amorphous indium zinc oxide with an atomic In:Zn ratio of 5:1, O atom (neighbours In at 2.11 Å (which has 5 O), In at 2.12 Å (6 O), In at 2.13 Å (4 O); 2.41 Å from the defect) at an O vacancy (charge +2; the missing O was bonded to 4 In; nearest metals In at 2.4 Å, In at 2.4 Å, In at 2.6 Å, In at 2.7 Å and In at 3.6 Å) by LAK ΔSCF on r2SCAN geometries (remark: not checked against measurements; a learned potential made the glass; without the cell's charged background, about 0.2 eV higher per unit of positive charge) -> O 1s XPS binding energy shift vs. the mean over O atoms in the defect-free film 0.34 eV
amorphous ZrO$_{2}$ on an amorphous Al$_{2}$O$_{3}$ substrate, O atom (bonded to 1 Al at 1.76 Å and 2 Zr at 2.04 to 2.24 Å; 2.0 Å from the defect's centre; 0.6 Å into the amorphous Al2O3 from the interface) at an O vacancy (charge +2; 2.0 Å into the amorphous Al2O3 from the interface) in a stack by r2SCAN ΔSCF on HSE06 geometries (remark: atoms' shifts narrowly missed their lab check; one small model of the interface; includes a wider rearrangement of the stack) -> ΔBE (O 1s, same atom, with defect minus without) 0.12 eV
amorphous La$_{2}$O$_{3}$ on an amorphous HfO$_{2}$ substrate, O atom (bonded to 4 La at 2.35 to 2.54 Å; 2.4 Å from the defect's centre; 3.1 Å into the amorphous La2O3 from the interface) at an O vacancy (charge +2; 3.5 Å into the amorphous La2O3 from the interface) in a stack by r2SCAN ΔSCF on HSE06 geometries (remark: atoms' shifts narrowly missed their lab check; one small model of the interface; includes a wider rearrangement of the stack) -> ΔBE (O 1s, same atom, with defect minus without) 0.10 eV
amorphous gallium zinc oxide with an atomic Ga:Zn ratio of 1:2, O atom (neighbours Ga at 1.86 Å (which has 4 O), Zn at 1.93 Å (4 O), Zn at 2.10 Å (4 O), Ga at 2.14 Å (3 O); 2.77 Å from the defect) at an O vacancy holding one H (charge -1; as H on metal; the missing O was bonded to 3 Ga; nearest metals Ga at 1.5 Å, Ga at 1.9 Å, Ga at 2.0 Å, Zn at 2.5 Å and Zn at 3.4 Å) by r2SCAN ΔSCF (remark: not checked against measurements; a learned potential made the glass; it may ionize in a larger cell; metals trap two of the electrons, and in HSE06 such forms are almost never as stable as charge +1; without the cell's charged background, about 0.2 eV higher per unit of positive charge) -> O 1s XPS binding energy shift vs. the mean over O atoms in the defect-free film -0.40 eV
orthorhombic Hf$_{0.5}$Zr$_{0.5}$O$_{2}$ capacitor with W(001) electrodes and 6.0 excess oxygen atoms per nm², O atom (bonded to 1 W at 2.00 Å and 2 Zr at 2.09 to 2.12 Å; 3.4 Å from the defect's centre; 2.1 Å into the orthorhombic Hf0.5Zr0.5O2 from the electrode's outer plane that the polarization points towards) at C on O's site (in the electrode's outer plane that the polarization points towards) in a stack by PBEsol ΔSCF on r2SCAN geometries (remark: atoms' shifts narrowly missed their lab check; one small model of the interface; the stack has a lower, rebuilt form; atoms move off their sites) -> ΔBE (O 1s, same atom, with defect minus without) 0.67 eV, initial-state component of the O 1s CLS vs. the same atom in the defect-free cell 0.61 eV, core-hole screening contribution to the O 1s shift with respect to the same atom in the absence of the defect 0.06 eV
amorphous indium zinc oxide with an atomic In:Zn ratio of 1:2, O atom (neighbours Zn at 1.91 Å (which has 4 O), In at 2.09 Å (6 O), In at 2.10 Å (6 O)), defect-free, melt-quenched sample 5 by HSE06 ΔSCF on r2SCAN geometries (remark: not checked against measurements; a learned potential made the glass) -> O 1s XPS binding energy shift vs. the mean over O atoms in the defect-free film -0.37 eV
Si$_{4}$O$_{5}$N$_{2}$/Si(001), O atom (bonded to 2 Si at 1.61 to 1.68 Å with an angle of 119°; 3.2 Å from the defect's centre; 0.6 Å into the Si from the interface) at a Si dangling bond (backed by three Si, a model of the Pb1 centre) with P in place of the Si (charge 0; 0.9 Å into the Si from the interface) in a stack by r2SCAN ΔSCF on HSE06 geometries (remark: atoms' shifts narrowly missed their lab check; one small model of the interface) -> ΔBE (O 1s, same atom, with defect minus without) 0.09 eV
a-InGaZnO (In:Ga:Zn = 3:2:1), O atom (neighbours Zn at 1.93 Å (which has 4 O), Zn at 1.96 Å (5 O), Zn at 1.97 Å (4 O), In at 2.08 Å (5 O)), defect-free, melt-quenched sample 3 by HSE06 ΔSCF on r2SCAN geometries (remark: not checked against measurements; a learned potential made the glass) -> O 1s XPS binding energy shift vs. the mean over O atoms in the defect-free film 0.27 eV
model 3 of the SiO$_{2}$/Si(001) interface, O atom (bonded to 2 Si at 1.60 Å with an angle of 156°; 2.9 Å from the defect's centre; 4.6 Å into the amorphous SiO2 from the other interface) at an O dangling bond (backed by one Si) with F in place of the O (charge 0; 5.4 Å into the amorphous SiO2 from the interface) in a stack by HSE06 ΔSCF (remark: atoms' shifts narrowly missed their lab check; one small model of the interface) -> O 1s XPS peak shift toward higher binding energy from the average position inside the amorphous SiO$_{2}$ before the defect is introduced -0.12 eV
m-HfO$_{2}$, pair made of lutetium at the hafnium position and a copper interstitial defect, charge +2, atom: O with 1 Cu at 1.82 Å, 2 Hf at 2.18 Å and 1 Lu at 2.30 Å, 1.8 Å from the defect by r2SCAN ΔSCF (remark: such values missed their lab check; less sure, as charge may have moved towards the hole) -> O 1s BE shift referenced to the same crystallographic site in the pristine host 1.09 eV, O 1s BE shift referenced to the mean over O sites in the pristine host 0.85 eV, final-state relaxation contribution to the O 1s BE shift from the perfect-lattice value at the same site -0.56 eV
bare (111)-oriented palladium surface, O atom (bonded to Ru) of intact adsorbed RuO4, adsorbed at a surface density of 0.95 × 10¹⁴ per cm² by r2SCAN ΔSCF on r2SCAN+rVV10 geometries (remark: not checked against measurements; a charge-transfer final state, so the main line may lie higher) -> ΔBE(O 1s) vs. O bonded to Ru in RuO$_{4}$(g) (adsorbate-free surface work function Φ added) -5.13 eV, O 1s BE shift due to final-state effects, referenced to O bound to Ru in RuO$_{4}$ vapor (WF of the adsorbate-free surface added to the BE) -3.67 eV
a-InGaZnO (In:Ga:Zn = 2:1:2), O atom (neighbours Zn at 1.92 Å (which has 4 O), Zn at 2.00 Å (4 O), In at 2.05 Å (6 O)), defect-free, melt-quenched sample 7 by LAK ΔSCF on r2SCAN geometries (remark: not checked against measurements; a learned potential made the glass) -> O 1s XPS binding energy shift vs. the mean over O atoms in the defect-free film -0.65 eV
a-Al$_{2}$O$_{3}$/1L-MoS$_{2}$ heterostructure, O atom (bonded to 2 Al at 1.71 to 1.72 Å with an angle of 116°; 0.0 Å from the defect's centre; 1.1 Å into the amorphous Al2O3 from the interface) at an O dangling bond (backed by two Al) (charge -1; 1.1 Å into the amorphous Al2O3 from the interface) in a stack by HSE06 ΔSCF on HSE06+D3(BJ) geometries (remark: atoms' shifts narrowly missed their lab check; one small model of the interface; includes a wider rearrangement of the stack; not converged with the cell's size) -> O 1s XPS peak shift toward higher binding energy from the average position inside the amorphous Al$_{2}$O$_{3}$ before the defect is introduced -2.18 eV
amorphous Al2O3 on amorphous In3GaZn2O8, O atom (bonded to 1 Zn at 1.95 Å and 3 In at 2.17 to 2.24 Å; 2.7 Å from the defect's centre; 5.6 Å into the amorphous In3GaZn2O8 from the interface) at an O vacancy with added N (charge -1; 6.8 Å into the amorphous In3GaZn2O8 from the interface) in a stack by HSE06 ΔSCF (remark: atoms' shifts narrowly missed their lab check; one small model of the interface; includes a wider rearrangement of the stack) -> O 1s XPS peak shift toward higher binding energy from the average position inside the amorphous In$_{3}$GaZn$_{2}$O$_{8}$ before the defect is introduced -0.71 eV
amorphous Al2O3 on β-Ga2O3(-201), O atom (bonded to 3 Al at 1.76 to 1.84 Å; 2.4 Å from the defect's centre; 1.0 Å into the amorphous Al2O3 from the interface) at an O vacancy (charge 0; 1.9 Å into the amorphous Al2O3 from the interface) in a stack by r2SCAN ΔSCF on HSE06 geometries (remark: atoms' shifts narrowly missed their lab check; one small model of the interface; the glass has partly ordered) -> ΔBE (O 1s, same atom, with defect minus without) -0.08 eV
amorphous indium gallium oxide with an atomic In:Ga ratio of 1:1, O atom (neighbours Ga at 1.93 Å (which has 3 O), Ga at 1.93 Å (6 O), In at 2.19 Å (6 O); 3.29 Å from the defect) at an O vacancy with one H 3.2 Å away (charge -1; as H on metal; the missing O was bonded to 3 In and 1 Ga; the metals nearest to the vacant site are Ga at 1.7 Å, In at 1.8 Å, In at 2.5 Å, Ga at 3.6 Å and Ga at 3.7 Å) by LAK ΔSCF on r2SCAN geometries (remark: not checked against measurements; a learned potential made the glass; metals trap two of the electrons, and in HSE06 such forms are almost never as stable as charge +1; without the cell's charged background, about 0.2 eV higher per unit of positive charge) -> O 1s XPS binding energy shift vs. the mean over O atoms in the defect-free film -0.67 eV